First-principles data

r²SCAN gives anosovite-type Ta3N5 a direction-averaged coefficient of linear thermal expansion (CLTE) at 300 K of 4.1 10⁻⁶/K, a mean CLTE, 300 K to 1000 K of 5.1 10⁻⁶/K, a direction-averaged linear thermal expansivity at 300 K from a full quasi-harmonic calculation of 4.2 10⁻⁶/K, a Grüneisen parameter γ at 300 K of 1.33, an isochoric temperature derivative of pressure at 300 K of 3.1 MPa/K and a zero-point lattice expansion ΔV/V of 0.49 % of volume.

r²SCAN gives MgPd5P (magnesium palladium phosphide) (space group P4/mmm) a direction-averaged coefficient of linear thermal expansion (CLTE) at 300 K of 11.5 10⁻⁶/K, a mean CLTE, 300 K to 1000 K of 12.1 10⁻⁶/K, a direction-averaged linear thermal expansivity at 300 K from a full quasi-harmonic calculation of 12.4 10⁻⁶/K, a Grüneisen parameter γ at 300 K of 2.08, an isochoric temperature derivative of pressure at 300 K of 5.4 MPa/K and a zero-point lattice expansion ΔV/V of 0.47 % of volume.

r2SCAN+rVV10 predicts that Zn4Te3Se (space group P-43m) has a direction-averaged coefficient of linear thermal expansion (CLTE) at 300 K of 8.3 10⁻⁶/K, a mean CLTE, 300 K to 1000 K of 8.7 10⁻⁶/K, a direction-averaged linear thermal expansivity at 300 K from a full quasi-harmonic calculation of 8.7 10⁻⁶/K, a Grüneisen parameter γ at 300 K of 0.92, an isochoric temperature derivative of pressure at 300 K of 1.4 MPa/K and a zero-point lattice expansion ΔV/V of 0.37 % of volume.

r²SCAN gives Y2Al3Si2 (yttrium aluminum silicide) (space group C2/m) a direction-averaged coefficient of linear thermal expansion (CLTE) at 300 K of 12.2 10⁻⁶/K, a mean CLTE, 300 K to 1000 K of 13.1 10⁻⁶/K, a direction-averaged linear thermal expansivity at 300 K from a full quasi-harmonic calculation of 12.9 10⁻⁶/K, a Grüneisen parameter γ at 300 K of 1.65, an isochoric temperature derivative of pressure at 300 K of 3.3 MPa/K and a zero-point lattice expansion ΔV/V of 0.63 % of volume.